amorphous In-Ga-Zn oxide (In:Ga:Zn = 1:4:1), O atom (bonded to 1 In, 1 Ga and 1 Zn at 1.80 to 2.09 Å), defect-free, quenched sample 5 | r2SCAN (remark: such values missed their lab check; a learned potential made the glass) | NQCC C_Q for ¹⁷O 5.26 MHz | electric field gradient asymmetry parameter 0.56
a-In-Ga-O (cation ratio In:Ga = 1:1), O atom (bonded to 2 In and 1 Ga; 2.25 Å from the defect) at an O vacancy (charge +2; the missing O was bonded to 1 In and 2 Ga; nearest metals Ga at 2.1 Å, In at 2.3 Å, Ga at 2.4 Å, Ga at 3.0 Å and In at 3.5 Å) | r2SCAN (remark: such values missed their lab check; a learned potential made the glass) | NQCC C_Q for ¹⁷O 5.01 MHz | electric field gradient asymmetry parameter 0.15
a-In-Zn-O (cation ratio In:Zn = 1:2), O atom (bonded to 2 In and 2 Zn; 3.03 Å from the defect) at an O vacancy (charge +2; the missing O was bonded to 2 In and 2 Zn; nearest metals In at 2.4 Å, Zn at 2.5 Å, Zn at 2.7 Å, In at 2.8 Å and Zn at 2.9 Å) | r2SCAN (remark: such values missed their lab check; a learned potential made the glass; includes a lasting rearrangement of the glass) | NQCC C_Q for ¹⁷O -2.64 MHz | electric field gradient asymmetry parameter 0.65
amorphous Ga-Zn oxide (Ga:Zn = 2:1), O atom (bonded to 2 Ga and 1 Zn; to 2 Ga without the defect; 3.27 Å from the defect) at interstitial H (charge +1; as a hydroxyl; nearest metals Ga at 2.3 Å, Ga at 2.4 Å, Ga at 2.6 Å, Ga at 3.3 Å and Ga at 3.3 Å) | r2SCAN (remark: such values missed their lab check; a learned potential made the glass) | NQCC C_Q for ¹⁷O -6.34 MHz | electric field gradient asymmetry parameter 0.69
amorphous In-Ga-Zn-O (In:Ga:Zn = 4:1:1), O atom (bonded to 1 In and 3 Ga; 3.91 Å from the defect) at interstitial H (charge -1; as H on metal; nearest metals In at 1.9 Å, In at 2.0 Å, In at 2.7 Å, In at 2.9 Å and In at 3.5 Å) | LAK on r2SCAN geometries (remark: such values missed their lab check; a learned potential made the glass; usually not the lowest form at this charge) | NQCC C_Q for ¹⁷O -3.26 MHz
a-Ga-Zn-O (cation ratio Ga:Zn = 1:5), O atom (of a hydroxyl; neighbours Zn at 1.97 Å (which has 4 O), Zn at 2.06 Å (3 O), Zn at 2.36 Å (5 O); H at 0.984 Å; 0.98 Å from the defect) at interstitial H (charge -1; as a hydroxyl; nearest metals Zn at 2.5 Å, Zn at 2.6 Å, Zn at 2.7 Å, Zn at 2.8 Å and Zn at 2.9 Å) | HSE06 on r2SCAN geometries (remark: such values missed their lab check; a learned potential made the glass; metals trap two of the electrons, and in HSE06 such forms are almost never as stable as charge +1; includes a lasting rearrangement of the glass) | NQCC C_Q for ¹⁷O -5.74 MHz | electric field gradient asymmetry parameter 0.53
amorphous In-Ga-Zn-O (In:Ga:Zn = 1:1:2), O atom (bonded to 2 Ga and 1 Zn at 1.83 to 1.94 Å), defect-free, quenched sample 8 | HSE06 on r2SCAN geometries (remark: such values missed their lab check; a learned potential made the glass) | NQCC C_Q for ¹⁷O 5.90 MHz
amorphous In-Zn oxide (In:Zn = 1:3), O atom (bonded to 2 In and 2 Zn; 2.92 Å from the defect) at an O vacancy holding one H (charge +1; as H on metal; the missing O was bonded to 4 Zn; nearest metals Zn at 1.9 Å, Zn at 2.0 Å, Zn at 2.0 Å, Zn at 3.0 Å and Zn at 3.5 Å) | r2SCAN (remark: such values missed their lab check; a learned potential made the glass; the sign means little, as η is near 1) | NQCC C_Q for ¹⁷O 2.27 MHz | electric field gradient asymmetry parameter 0.94